Crystal, Space group, Case, Functional, Remark, Result
H_O in a-GaZnO (Ga:Zn = 1:5), -, "EF = E_CBM, μ referenced to ½O2 and ½H2", DD-PBE0, a learned potential made the glass; not checked against measurements, "σ(E_f) over sites, q = +1 0.43 eV"
isolated Rh(ads) at step B (triangular microfacet) of Ru(0001), -, -, RPBE, -, "total-energy difference, adatom at the base of the step minus adatom on the terrace -0.556 eV"
SiBrCl3 on the Si-terminated (111) surface of C54-phase TiSi2, -, -, rev-vdW-DF2, -, ΔZPE of adsorption 0.02 eV; net Bader charge of the adsorbate -0.05 e; ΔΦ_ads at an area of 1.36 nm² per adsorbate -0.05 eV; highest harmonic vibrational frequency of the adsorbate 586 cm^-1
clean (001)-oriented monoclinic HfO2 surface, -, "surface Hf atom (bonded to 6 O, and to Cl of the adsorbate; 1.1 Å below the adsorbate-free surface's top heavy atom) beside reacted SiMe3Cl (split into C3H9Si (on O) and Cl (on Hf)), areal coverage of 0.95 per square nanometer", HSE06 ΔSCF on r²SCAN+rVV10 geometries, "its lab check passed, but had no case like this; the surface is metastable, as it has a lower form; other products may be lower; less sure for a transition metal in a compound", EB(Hf 4f7/2) − EB(substrate Hf 4f7/2) -0.12 eV
Hf0.5Zr0.5O2 with the monoclinic P21/c structure and dual cation substitution by Al (6.25%) and Ta (6.25%), -, "coherent with the (001) plane of the polar phase at -2% biaxial strain, in its own most stable orientation, one SQS supercell (Hf14Zr14Al2Ta2O64)", r²SCAN+rVV10, not checked against measurements, "shortest axis of the pseudocubic unit cell 4.898 angstrom; pseudocubic lattice parameter bpc, with apc ≤ bpc ≤ cpc 5.147 angstrom; length of the longest pseudocubic cell edge 5.324 angstrom"
gas-phase reaction SiCl4(NH2Me) → SiCl4 + MeNH2, -, -, PBE0-D3(BJ), -, "R(Si-N_LG) in the reactant, LG = leaving group 2.067 angstrom; total Wiberg-Mayer bond order to the leaving ligand 0.41; compliance-based force constant of the bond that breaks 71 N/m; net charge on the dissociating ligand in the undissociated reactant from Bader analysis 0.06 e; electronic dissociation energy to unrelaxed fragments 142 kJ mol⁻¹"
4H-SiC(000-1) passivated with hydrogen except at the sites involved, -, "reaction H(g) + NH2* → NH* + H2(g) (abstraction by a radical) at a surface C atom, H on an adjacent C atom, 0.98 nm² surface cell", r²SCAN+rVV10, this method missed its lab check on barriers; no saddle was found, "activation barrier (from the start of the path) 0.00 eV; overall Ea (max. rise from any state to a later state, incl. desorption) 0.07 eV"
ordered Ge0.25Si0.75, "P-4m2, No. 115", "Zr dopant on a Ge site, alloy with an ordered atomic arrangement", HSE, this method missed its lab check, only stable charge state 0.00 e
Cu_5 on monolayer h-BN, -, not reacted with the substrate, r²SCAN+rVV10, "this method missed its lab check; the flat form may be barely stable, or a saddle; the flat form isn't level", energy of the heaped or upright form less the flat-lying form -0.23 eV
amorphous oxide with a metal composition of In:Ga:Zn = 1:2:1, -, "In atom (neighbours O at 2.07, 2.22, 2.25, 2.26 and 2.31 Å; H at 1.88 Å; nearest metal Ga at 2.97 Å; 1.88 Å from the defect) at an O vacancy holding one H (charge -1; as H on metal; the missing O was bonded to 2 In and 1 Ga; nearest metals Ga at 1.6 Å, In at 1.9 Å, In at 2.3 Å, In at 3.2 Å and Zn at 3.3 Å)", HSE06 ΔSCF on r²SCAN geometries, "not checked against measurements; a learned potential made the glass; metals trap two of the electrons, and in HSE06 such forms are almost never as stable as charge +1; without the cell's charged background, about 0.2 eV higher per unit of positive charge", core-electron binding energy shift ΔCEBE of In 3d from the In mean in the defect-free film 0.08 eV
non-crystalline In-Zn oxide of metal composition In:Zn = 2:1, -, "O atom (bonded to 4 In; 3.49 Å from the defect) at an O vacancy holding two H (charge +2; as one H on metal and a hydroxyl; the missing O was bonded to 4 In; nearest metals In at 2.1 Å, In at 2.2 Å, In at 2.7 Å, In at 3.1 Å and In at 3.5 Å)", r²SCAN, such values missed their lab check; a learned potential made the glass, ¹⁷O C_Q -2.20 MHz; asymmetry ηQ of the quadrupole coupling tensor 0.67
a-InGaZnO4 cooled at a rate of 270 × 10¹² K/s, -, "O atom (bonded to 3 In and 1 Zn at 1.97 to 2.21 Å), defect-free, melt-quenched sample 7", HSE06 on r²SCAN geometries, such values missed their lab check; a learned potential made the glass, ¹⁷O C_Q 2.06 MHz
"rearranged form of amorphous SiO2 with OH, after adsorbing 0.7 HF per nm²", -, "reaction HF(g) → HF(surface, split or whole), 1.45 nm² cell", RPBE//r²SCAN+rVV10, "not checked against measurements; a rebuilt layer, which a real surface needn't reach; one patch of a glass that a learned potential made", ΔEr averaged over coverage from 0 to this value -0.87 eV
N_O substitution in the Ru(0001)/amorphous SiO2/Ru(0001) sandwich containing 1.1 extra O per nm², -, "at interface 1, 1.2 Å away from the last atomic plane of the electrode, bonded to 1×Ru and 1×Si, 10.5×10¹³ cm⁻²", HSE, one site in one model; the defect moves or rebonds away from this site; run without spin, "ΔN_Bader of the electrode due to the defect (positive for electrons gained) -0.17; qB(N), the net Bader charge -1.49 e"
"bare, unpassivated (100) TiN", -, "C atom (bonded to 2 O and C, and to N of the surface) of intact adsorbed tBuCOOH, areal coverage of 0.86 per square nanometer", PBEsol ΔSCF on r²SCAN+rVV10 geometries, "its lab check passed, but had no case like this; at best metastable, as a reacted form is lower; the hole is probably overscreened in this small cell", C 1s XPS peak position on a Fermi-referenced binding-energy scale calibrated with one measured line 288.44 eV
gas-phase reaction MoOF4 + Si(NH2)3 → MoF4 + Si(O)(NH2)3, -, "second reactant: a molecular model of a K centre, which is a threefold Si with an unpaired electron; surface modeled: silicon nitride", CCSD(T)//ωB97X-D3(BJ), "not checked against measurements; the pair has a much lower bound form, so the molecule may stay on the site instead", enthalpy of reaction at 298 K 82.6 kJ mol⁻¹
single-layer NbOI2 with the NbOI2 structure, -, "ε_biaxial = -4%, nonpolar geometry using the polar state's lattice vectors", LDA, not checked against measurements; it has no polar well, energy referenced to the polar configuration 0.0 meV per 8-atom cell
gas-phase reaction Ru(C6H6) + Si(OH)(NH2)3 → RuH(OSi(NH2)3)(C6H6), -, second reactant: a molecular model of a silanol on nitride; surface modeled: silicon nitride, r²SCAN-D4//ωB97X-D3(BJ) (ωB97X-V for some structures), "not checked against measurements; another of the model's groups binds in the highest saddle, which may lie too low", enthalpy of the singlet transition state relative to the separated reactants at 298 K -99.0 kJ mol⁻¹
beta-trisilicon tetranitride, -, "C–B defect pair (C_N–B_Si), charge +1, spin 1/2, on the N site with 3 Si at a mean 1.73 Å, about C1 symmetry, nucleus: N with 3 Si at 1.73 to 1.74 Å, 2.77 Å from the atom with the most spin", r²SCAN on HSE06 geometries, in a test radical the isotropic part was over 25% off the all-electron value, ¹⁴N isotropic hyperfine coupling constant 10.3 MHz; ¹⁴N anisotropic hyperfine constant b (A∥ = a + 2b) 2.55 MHz
non-crystalline In-Ga oxide of metal composition In:Ga = 1:5, -, "O atom (neighbours Ga at 1.85 Å (which has 4 O), Ga at 1.90 Å (3 O), Ga at 1.96 Å (5 O); 3.2 Å from the defect) at an O vacancy holding one H (charge 0; as H on metal; the missing O was bonded to 1 In and 3 Ga; nearest metals Ga at 1.9 Å, Ga at 2.1 Å, In at 2.3 Å, Ga at 2.3 Å and In at 3.5 Å)", LAK on r²SCAN geometries, a learned potential made the glass; it may ionize in a larger cell; this form is never the stable one in HSE06, spin-up minus spin-down s-electron count in the atomic PAW sphere 0.011 electrons; spin-up minus spin-down p occupancy of the atom's PAW sphere 0.047 electrons
tantalum substituting for a single nickel atom 4.4 Å beneath the nickel-terminated (100) surface of delta-Ni2Si, -, lattice parameters b < a < c, rev-vdW-DF2, "this method missed its lab check on pure metals; the clean slab may be magnetic; run without spin, though it may be magnetic", "formation energy of substitutional Ta on the Ni site, referenced to solid Ta and ferromagnetic solid Ni 1.02 eV"
adsorbed CH3 on the silicon-terminated (210) surface of HfSi (indexed with b < c < a), -, -, optB88-vdW//rev-vdW-DF2, the same calculation in rev-vdW-DF2 missed its lab check, "adsorption energy, with more negative values meaning stronger binding -1.88 eV; formation energy relative to CH4(g) and H2(g) 0.53 eV"
amorphous oxide with a metal composition of In:Ga:Zn = 1:3:6, -, "Zn atom (bonded to 4 O at 1.94 to 2.03 Å), defect-free, melt-quenched sample 3", LAK on r²SCAN geometries, such values missed their lab check; a learned potential made the glass, ⁶⁷Zn NMR quadrupolar coupling parameter C_Q 14.5 MHz
Pt(111) with 0.9 Cl per nm² on its terrace, -, "etch step *PtCl2 + *Cl → PtCl3(g) (the Pt is an adatom, and takes Cl from the terrace), 1.07 nm² cell", RPBE//r²SCAN+rVV10, not checked against measurements; a higher saddle may lie on the way; its electronic state is in doubt, energy barrier 0.40 eV; reverse reaction barrier with the products still adsorbed 0.80 eV